Computed values

CsNaPtC2 in P3m1 by r²SCAN => calculated least direct gap 0.85 eV
RbBiHf2O6 in Cm by HSEsol => calculated least direct gap 5.06 eV, density 8.82 g/cm³, energy above competing phases 14 meV/atom